DFT results

[HSE06] ZrSiO4 [I41/amd], C on O's site (remark: this charge state isn't settled): d_min(C–Si), q = 0 = 1.79 Å, Δr(C) from the lattice site, q = 0 = 0.18 Å, d_min(C–Si), q = -1 = 1.75 Å, Δr(C) from the lattice site, q = -1 = 0.04 Å, d_min(C–Si), q = -2 = 1.71 Å, Δr(C) from the lattice site, q = -2 = 0.04 Å